First-principles data

When the (10-1) face of lead sulphite (space group P2_1/m) is calculated with r2SCAN+rVV10, the specific surface energy is 0.51 J m⁻². We ran r2SCAN on the (110) face of LuYPt2 (space group Fm-3m) and found that its specific surface energy is 1.15 J m⁻². When the (311) face of LiAcTe2 (space group Fm-3m) is calculated with r2SCAN+rVV10 (remark: perhaps lowered by a distortion), the specific surface energy is 0.36 J m⁻². We ran r2SCAN+rVV10 on the (001) face of CsSrPd3Sb3 (space group Pmmm) and found that its specific surface energy is 0.39 J m⁻². We ran r2SCAN on the (110) face of Sc2OsIr (space group Fm-3m) and found that its specific surface energy is 2.27 J m⁻². We ran r2SCAN on the (10-14) surface of Nd2MgTiO6 (space group R-3) and found that its specific surface energy is 1.23 J m⁻². We ran r2SCAN+rVV10 on the (213) face of cesium tetrabromopalladate (space group I4/mmm) and found that its specific surface energy is 0.17 J m⁻². We ran r2SCAN+rVV10 on the (10-11) face of LaPt (space group P-6m2) and found that its specific surface energy is 0.92 J m⁻². We ran r2SCAN+rVV10 on the (10-12) face of 2H-cadmium diiodide and found that its specific surface energy is 0.23 J m⁻². When the (100) surface of BaCaSi (space group Pnma) is calculated with r2SCAN+rVV10, the specific surface energy is 0.68 J m⁻². We ran r2SCAN+rVV10 on the (10-11) face of Cd5O2(OH)6 (space group R-3m) (remark: may be polar) and found that its specific surface energy is 0.99 J m⁻². When the (0001) face of Zr2Nb2Tl2C3 (space group P-3m1) is calculated with r2SCAN+rVV10, the specific surface energy is 0.86 J m⁻². We ran r2SCAN on the (11-20) face of Ti2Fe3OsSi2 (space group R3m) (NM calculation) and found that its specific surface energy is 2.90 J m⁻². When the (211) face of Mo3P7 (space group Im-3m) (alternative slab cut) is calculated with r2SCAN, the specific surface energy is 1.15 J m⁻². We ran PBE on the (102) face of CsCu4S3 (space group P4/mmm) and found that its specific surface energy is 0.13 J m⁻². When the (211) face of cubic rhenium(VI) oxide is calculated with r2SCAN, the specific surface energy is 0.88 J m⁻².